DFT results

LC-ωPBE-D3(BJ)/SMD//B3LYP-D4 run on aqueous cleavage of the Si-O bond of Si-OH at a corner of the cage Si4O6, whose other corners bear H (a cluster model of SiO2) by water, 3 additional explicit water molecules, pure water, associative mechanism (remark: this method missed its lab check) finished: ΔG of the product complex vs. separated reactants (25 °C) = 15.3 kJ mol⁻¹
r²SCAN-D4/SMD//B3LYP-D4 run on hydrolytic cleavage of the Si-O linkage of Si(CF₃)(OH)₂-OSiH₃ in neutral water (cluster model, low-k film or silane monolayer), 3 additional explicit water molecules, pure water, associative mechanism (remark: this method missed its lab check) finished: ΔG of the product complex vs. separated reactants (25 °C) = 11.6 kJ mol⁻¹
ωB97M-V/C-PCM//B3LYP-D4 run on aqueous Ga(OH)F(H₂O)-OGa(OH)₂(H₂O) + H₂O₂ reaction (Ga–O cleaved, etchant O–O bond preserved, Ga₂O₃ cluster model), 3 additional explicit water molecules, 1 M etchant, pathway in which the metal first binds the incoming group (remark: this method missed its lab check; includes the metal's uptake of water; the metal may hold too few waters; forms with a further bridge, which can be much lower, were left out) finished: ΔG of the product complex vs. separated reactants (25 °C) = -3.0 kJ mol⁻¹
PBE0-D3(BJ)/SMD//B3LYP-D4 run on wet-etch cleavage of the B–N linkage in B(NH₂)₂–NHB(NH₂)₂ by OH⁻ in aqueous solution, a cluster model for boron nitride, 3 additional explicit water molecules, 1 M etchant, associative mechanism (remark: this method missed its lab check) finished: ΔG of the product complex vs. separated reactants (25 °C) = -2.1 kJ mol⁻¹
LC-ωPBE-D3(BJ)/SMD//B3LYP-D4 run on aqueous-phase cleavage of the Si-O linkage in the cluster SiF₃-OPO(OH)₂ (PSG model) by HF with co-reacting H₃O⁺, extra explicit H2O: 3, etchant: 1 mol/L, preassociated, mechanism: associative (remark: this method missed its lab check) finished: ΔG of the product complex vs. separated reactants (25 °C) = -18.0 kJ mol⁻¹
LC-ωPBE-D3(BJ)/SMD//B3LYP-D4 run on Ge-Ge scission by OH⁻(aq) (Ge model cluster: Ge(GeH₃)(OH)₂-GeH₃), 6 additional explicit water molecules, 1 M etchant, associative mechanism (remark: this method missed its lab check) finished: ΔG of the product complex vs. separated reactants (25 °C) = -14.0 kJ mol⁻¹
r²SCAN-D4/SMD//B3LYP-D4 run on aqueous cleavage of the Si-As bond of SiF3-AsH2 (a cluster model of arsenic-doped silicon) by HF, 3 additional explicit water molecules, 1 M etchant, associative mechanism (remark: this method missed its lab check; a structure keeps a stray imaginary mode) finished: ΔG of the product complex vs. separated reactants (25 °C) = -73.0 kJ mol⁻¹
ωB97M-V/SMD//B3LYP-D4 run on HF-induced splitting of MoO₂(OH)-OMoO₂OH (MoO₃ model cluster) at its Mo–O bond under aqueous conditions, 6 additional explicit water molecules, 1 M etchant, pathway in which the metal first binds the incoming group (remark: this method missed its lab check; includes the metal's uptake of water; the metal may hold too few waters; forms with a further bridge, which can be much lower, were left out) finished: ΔG of the product complex vs. separated reactants (25 °C) = 0.1 kJ mol⁻¹
ωB97M-V/SMD//B3LYP-D4 run on combined attack of H₃PO₄ and H₃O⁺ on a Si(OH)₂F-OSi(OH)₃ cluster representing SiO₂ with Si–O bond rupture in aqueous medium, extra explicit H2O: 3, etchant: 1 mol/L, preassociated, mechanism: associative (remark: this method missed its lab check) finished: ΔG of the product complex vs. separated reactants (25 °C) = 36.2 kJ mol⁻¹
ωB97M-V/C-PCM//B3LYP-D4 run on aqueous-phase Si–O bond cleavage of Si(NH₂)(OH)₂–OSiH₃ (silicon oxynitride cluster) by HF alongside HCl, extra explicit H2O: 3, etchant: 1 mol/L, preassociated, mechanism: associative (remark: this method missed its lab check) finished: ΔG of the product complex vs. separated reactants (25 °C) = -35.8 kJ mol⁻¹
ωB97M-V/SMD//B3LYP-D4 run on wet-etch step in which water, helped by NH₃, breaks the Si-Si bond of Si(OH)F-Si on an edge of a ten-atom silicon cluster terminated by H (cluster model of the (100) Si face), 3 additional explicit water molecules, 1 M etchant, associative mechanism (remark: this method missed its lab check) finished: ΔG of the product complex vs. separated reactants (25 °C) = -86.1 kJ mol⁻¹
ωB97M-V/SMD//B3LYP-D4 run on Ta–O bond cleavage in TaO(OH)₂-OTaO(OH)₂ (a cluster model of Ta₂O₅) by aqueous NH₂OH attacking through its O atom, 3 additional explicit water molecules, 1 M etchant, pathway in which the metal first binds the incoming group (remark: this method missed its lab check; includes the metal's uptake of water; the metal may hold too few waters; forms with a further bridge, which can be much lower, were left out) finished: ΔG of the product complex vs. separated reactants (25 °C) = -55.3 kJ mol⁻¹
LC-ωPBE-D3(BJ)/SMD//B3LYP-D4 run on HF-induced splitting of SiF₃-OSiF₃ (SiO₂ model cluster) at its Si–O bond under aqueous conditions, 3 additional explicit water molecules, 1 M etchant, associative mechanism (remark: this method missed its lab check) finished: ΔG of the product complex vs. separated reactants (25 °C) = -7.1 kJ mol⁻¹
r²SCAN-D4/SMD//B3LYP-D4 run on the aqueous cleavage of the Si-N bond of SiF3-N(CH3)2 (a cluster model of SiCN) by HF with H3O⁺, 3 further explicit waters, etchant at 1 mol/L, its parts already together, associative path (remark: this method missed its lab check) finished: ΔG of the product complex vs. separated reactants (25 °C) = -121.1 kJ mol⁻¹
r²SCAN-D4/SMD//B3LYP-D4 run on H₃PO₄-induced splitting of Si(OSiH₃)F₂-OSiH₃ (SiO₂ model cluster) at its Si–O bond under aqueous conditions, 6 additional explicit water molecules, 1 M etchant, associative mechanism (remark: this method missed its lab check) finished: ΔG of the product complex vs. separated reactants (25 °C) = 40.1 kJ mol⁻¹
r²SCAN-D4/SMD//B3LYP-D4 run on the aqueous cleavage of the Si-O bond of SiF3-OSiH3 (a cluster model of SiO2) by HF, 4 further explicit waters, etchant at 1 mol/L, associative path (remark: this method missed its lab check) finished: ΔG of the product complex vs. separated reactants (25 °C) = -8.9 kJ mol⁻¹